Hf$_{3}$NbSi$_{4}$As$_{4}$ (space group Pmma, #51) by r²SCAN => density 8.33 g/cm³, energy above competing phases 17 meV/atom, cohesive energy 5.36 eV/atom, states at Fermi level 0.28 per eV per atom
Li2AgSb (space group F-43m) by r2SCAN+rVV10 => density 5.66 g/cm³, energy above competing phases 1 meV/atom, cohesive energy 2.79 eV/atom
V$_{2}$Si$_{4}$O$_{13}$ (space group C2, #5) by r2SCAN+U => density 2.34 g/cm³
Ca$_{3}$Ta$_{2}$O$_{8}$ (space group I4$_{1}$/a, #88) by r²SCAN => density 5.93 g/cm³, energy above competing phases 25 meV/atom, cohesive energy 6.76 eV/atom
Sc$_{2}$WAl$_{3}$ (space group P4/mmm, #123) by r²SCAN => density 5.56 g/cm³, energy above competing phases 195 meV/atom, cohesive energy 4.70 eV/atom, states at Fermi level 0.58 per eV per atom
MoO$_{3}$ (space group P2$_{1}$3, #198) by r²SCAN => density 4.66 g/cm³, energy above competing phases 70 meV/atom, cohesive energy 5.54 eV/atom; vs lab value: MoO3 (Pnma): density 4.7 g/cm³ (given as relative density); MoO3 (rhombic, Pnma): cohesive energy 5.5367 eV per atom (0 K)
Pd$_{2}$Cu$_{9}$Au$_{2}$Zn$_{3}$Sb$_{2}$ (space group P$\bar{3}$m1, #164) by r²SCAN => density 10.51 g/cm³, energy above competing phases 94 meV/atom, cohesive energy 3.38 eV/atom, states at Fermi level 0.24 per eV per atom
RbCuGaSb2O8 (space group P42/m) by r²SCAN => density 5.98 g/cm³, energy above competing phases 29 meV/atom, cohesive energy 4.31 eV/atom